| formula | space group | system | method | remark | result |
|---|---|---|---|---|---|
| interfacial Mg at coincident Cu(111)/3C-SiC(-1-1-1) (C-terminated) | - | solute occupying the most compressed Cu site, one per 0.72 nm², surface cells matched 13:9, rotated by 13.9°, SiC strained -1.4% and -1.4% | r2SCAN meta-GGA | not checked against measurements; an idealized interface, with no sites tried inside the SiC | solute binding energy relative to a substitutional site in bulk Cu, negative if bound 0.02 eV |
| hydroxylated monoclinic HfO2(-111), with 2.3 terminal OH and 2.3 bridging OH per nm² | - | reaction O-H* + O-SiH(NMe2)2* → (O)2SiH(NMe2)* + HNMe2 (later ligand exchange; following O-H* + SiH(NMe2)3 → O-SiH(NMe2)2* + HNMe2; the grafted Si is bonded to one O of the surface), 1.31 nm² cell | RPBE//r2SCAN+rVV10 | not checked against measurements; other bonds change too | reaction energy ΔE with the products at infinite separation -0.02 eV |
| cristobalite-like GeSe2 | I-42d | Pt on Ge's site | r2SCAN+rVV10 with HSE06 band edges | a charge may not be stable; a further charge may be stable | lowest value of q among the stable charge states -4 e |
| rutile SnO2 | P42/mnm | Ga on Sn's site next to interstitial H, charge 0, Cs symmetry, local vibrational mode: the 3rd highest of 4, a bend or wag of H across its bond to O | r2SCAN meta-GGA | - | ¹⁶O → ¹⁸O isotope shift of the harmonic frequency for an O atom 0.98 Å from the defect H atom -4.6 cm⁻¹ |
| N on O's site near the interface of amorphous HfO2 on amorphous SiO2 | - | 1.3 Å into the amorphous HfO2 from interface 1, at a site bonded to 3 Hf | HSE06 hybrid DFT | one site in one model | total spin magnetisation in charge state +3 2 Bohr magnetons; minimum bond length at the N atom (N–O bond), charge state +3 1.212 Å; IAO charge of the N atom, charge state +3 -0.17 e; largest atomic Hirshfeld spin population, on N, charge state +3 0.97 Bohr magnetons |
| a-Ga-Zn-O (cation ratio Ga:Zn = 1:2) | - | Zn atom (with a share of the trapped electrons; neighbours O at 2.01, 2.04 and 2.08 Å; nearest metal Zn at 2.50 Å; 1.87 Å from the defect) at an O vacancy with one H 3.9 Å away (charge -1; as H on metal; the missing O was bonded to 4 Zn; the metals nearest to the vacant site are Zn at 1.6 Å, Zn at 1.8 Å, Zn at 1.9 Å, Zn at 2.1 Å and Zn at 2.9 Å) | r2SCAN ΔSCF | not checked against measurements; a learned potential made the glass; it may ionize in a larger cell; metals trap two of the electrons, and in HSE06 such forms are almost never as stable as charge +1; without the cell's charged background, about 0.2 eV higher per unit of positive charge | Zn 2p chemical shift in binding energy, referenced to the average of all Zn sites in the defect-free film -0.27 eV |
| SiCl(CH3)3 + PH3 → CH3Si(CH3)2PH2 + HCl (gas-phase protonolysis) | - | - | transition-state theory with Eckart tunneling on CCSD(T)//ωB97X-D3(BJ) | the same calculation in ωB97M-V missed its lab check on rates | log10 k at 100 °C (high-pressure limit, k in cm³ molecule⁻¹ s⁻¹) -36.1; log10 k at 200 °C (high-pressure limit, k in cm³ molecule⁻¹ s⁻¹) -31.2; log10 k at 300 °C (high-pressure limit, k in cm³ molecule⁻¹ s⁻¹) -28.0; log10 k at 400 °C (high-pressure limit, k in cm³ molecule⁻¹ s⁻¹) -25.7 |
| wet-etch step in which aqueous OH⁻ breaks the Si-H bond of the silicon model cluster SiH(SiH3)F-H | - | extra explicit waters: 3, etchant: 1 M, mechanism: associative | ωB97M-V/C-PCM//B3LYP-D4 | this method missed its lab check; another path, with a much lower barrier, may be taken instead; rough, as its top isn't a saddle | Gibbs energy of activation at 25 °C taken as the largest increase from the reactants or any preceding minimum 45.5 kJ mol⁻¹; log10 of the pseudo-first-order Eyring rate constant per bond in s⁻¹ at 25 °C and 1 mol/L etchant 4.8 |
| monoclinic (P21/c) Hf0.5Zr0.5O2 with Sc on 12.5% of the cation sites and compensating vacancies on 3.12% of the O sites | - | clamped to the polar phase's (001) plane at +2% biaxial strain, in its own lowest orientation, one quasi-random Hf14Zr14Sc4O62 cell | HSE06 on r2SCAN+rVV10 geometries | not checked against measurements | relative energy (polar Pca2_1 film = 0) -89.4 meV per formula unit |
| a-Ga-Zn-O (cation ratio Ga:Zn = 1:1) | - | Ga atom (bonded to 4 O; 3.68 Å from the defect) at an O vacancy (charge +2; the missing O was bonded to 2 Ga and 1 Zn; nearest metals Ga at 1.6 Å, Ga at 2.0 Å, Zn at 2.0 Å, Zn at 3.0 Å and Zn at 3.4 Å) | r2SCAN meta-GGA | not checked against measurements; a learned potential made the glass; includes a lasting rearrangement of the glass; without the cell's charged background, about 0.2 eV higher per unit of positive charge; with the core hole its sign may differ | Ga 1s binding energy shift in the initial-state approximation, relative to the Ga mean in the pristine film 0.39 eV; initial-state Ga 1s core-level shift (CLS) from the same atom's binding energy in the pristine structure -0.14 eV |
| Zr at the Σ13 (510)[001] symmetric tilt grain boundary in bcc Mo | - | Mo substitutional site, 1.6 Å off the boundary plane, 1 solute/0.76 nm² | r2SCAN meta-GGA | this method missed its lab check | solute binding energy relative to a substitutional site in bulk Mo, negative if bound -0.13 eV |
| Ta at the Σ9 (114)[1-10] symmetric tilt grain boundary in fcc Cu | - | 0.92 solute atoms per nm² | r2SCAN meta-GGA | this method missed its lab check; a lower structure may exist | E_seg at the most stable site (reference: most stable site in bulk Cu, negative = bound) -0.60 eV |
| SiCl2CH3/CoSi2(110) with mixed Co/Si termination | - | - | RPBE//rev-vdW-DF2 | the same calculation in rev-vdW-DF2 missed its lab check | ΔE_form (ref. CH4(g), SiH4(g), HCl(g), H2(g)) -1.33 eV |
| W | No. 229 | W interstitial at the 1/2⟨111⟩ 71° mixed dislocation, b = 1/2⟨111⟩, line direction ⟨111⟩, slip plane (110), defect spacing of 8.2 Å along the line | RPBE on PBEsol geometries | the same calculation in r2SCAN missed its lab check; may not be converged with the cell's size | defect–dislocation interaction energy, with attraction counted as positive 9.12 eV |
| a-In-Zn-O (cation ratio In:Zn = 2:1) | - | O atom (bonded to 3 In; to 4 In without the defect; 2.44 Å from the defect) at interstitial H (charge -1; as a hydroxyl; nearest metals In at 2.4 Å, In at 2.5 Å, In at 2.6 Å, Zn at 2.6 Å and In at 2.9 Å) | LAK on r2SCAN geometries | such values missed their lab check; a learned potential made the glass; the structure isn't a minimum in HSE06; it may ionize in a larger cell; metals trap two of the electrons, and in HSE06 such forms are almost never as stable as charge +1; includes a lasting rearrangement of the glass | ¹⁷O C_Q 4.30 MHz |
| amorphous Ni48Al12N40 | - | melt-quenched, begun with parallel moments | r2SCAN on PBEsol geometries | some light atoms bonded to each other; partly a metal with trapped N2 molecules; its elements have begun to separate, so it may depend on the cell's size; not fully relaxed; this functional tends to overestimate metals' moments; a learned potential made the glass | average atomic moment magnitude 0.05 Bohr magnetons; largest local magnetic moment magnitude 0.81 Bohr magnetons |
| pristine cobalt (0001) substrate | - | C atom (bonded to O and W, and to 2 Co of the surface; one of 3 alike) of intact adsorbed W(CO)6, coverage 1.19 × 10¹⁴ cm⁻² | r2SCAN+rVV10 | at best metastable, as a reacted form is lower | internuclear distance of the carbon-oxygen bond 1.20 Å; internuclear distance of the carbon-tungsten bond 2.27 Å; shortest C–Co_surf bond distance 1.83 Å; maximum C–Co bond distance to the substrate 2.31 Å; z − z(top heavy atom of the adsorbate-free surface) 1.7 Å |
| ordered Mg0.125Zn0.875Se | No. 216 | fluorine-on-selenium substitution (F_Se), ordered alloy, 16e, first shell 3 Zn and 1 Mg at 2.47 Å on average, optimal growth conditions for the defect, Δμ_F = -5.14 eV, Δμ_Se = -1.7 eV (elemental reference) | r2SCAN with HSE06 band edges | not checked against measurements | defect formation energy of the +1 charge state for EF at the valence band edge 0.37 eV; defect formation energy of the -1 charge state for EF at the valence band edge 4.52 eV; defect formation enthalpy with the Fermi energy at midgap 1.62 eV |
| zinc oxide ZnO | - | rhodium-on-zinc substitution (Rh_Zn), charge +1, spin 1, about C3v symmetry, nucleus: O with 4 Zn at 1.96 to 1.98 Å, 4.97 Å from the atom with the most spin, mean of 6 alike | HSE06 hybrid DFT | - | Fermi contact hyperfine coupling a_iso of ¹⁷O -1.46 MHz; electron–nuclear dipolar coupling constant T for ¹⁷O (A∥ = A_iso + 2T) -0.45 MHz; CQ(¹⁷O) -0.26 MHz; η_EFG 0.61; Voronoi spin population of the atom 0.004 electrons; atomic p spin population ρp (PAW sphere) 0.004 electrons |
| bixbyite O3Y2 | - | vacancy–aluminum complex (V_O–Al_Y), charge -2, C1 symmetry, local vibrational mode: the highest of 2, mainly a stretch of O-Al | HSE06 at r2SCAN's lattice | its lab check passed, but had no case like this; may lie within the host's longitudinal optical band | harmonic wavenumber ν̃ 647 cm⁻¹ |
| single Au adatom on clean NiAl(110) | - | - | r2SCAN+rVV10 | - | minimum adatom–Ni distance in the ground-state adsorption geometry 2.50 Å; Δz from the clean surface's topmost atom, at the most stable binding site 1.72 Å; Bader charge at the lowest-energy site -0.75 e; adatom local spin magnetic moment, magnitude, by Hirshfeld analysis at the energetically most favourable site 0.00 Bohr magnetons |
| gas-phase ligand-exchange reaction SiH2F2 + BH3 → SiH3F + BH2F | - | - | ωB97M-V//ωB97X-D3(BJ) | not checked against measurements | reaction enthalpy ΔHr (298 K) 1.6 kJ mol⁻¹; ΔGr at 1 bar and 100 °C -2.2 kJ mol⁻¹; ΔGr at 1 bar and 200 °C -3.0 kJ mol⁻¹; ΔGr at 1 bar and 300 °C -3.8 kJ mol⁻¹; ΔGr at 1 bar and 400 °C -4.5 kJ mol⁻¹ |
| the transition state in the aqueous cleavage of the Si-H bond of Si-H on the dimer of a nine-atom cage cut from Si(100) and capped with H (a cluster model of silicon) by HF with H3O⁺ | - | 3 further explicit waters, etchant at 1 mol/L, its parts already together, direct path with no adduct; at this point: Si-F forms, Si-H breaks and H transfer | ωB97M-V/SMD//B3LYP-D4 | - | Wiberg bond order (WBO) of the silicon–hydrogen bond to the leaving group 0.42; central Si atomic charge (IAO) 0.52 e; IAO atomic charge on the departing H atom -0.27 e; Wiberg bond order (WBO) of the forming silicon–fluorine bond 0.47 |
| clean anatase TiO2(101) | - | reaction Ti* + 2 GaCl3(g) → [2 Ga in Ti's place, with 2 Cl adsorbed]* + TiCl4(g) at a top Ti atom (originally bonded to 5 O), A = 1.55 nm² per surface cell | r2SCAN+rVV10 | not checked against measurements | reaction energy of the conversion -1.35 eV |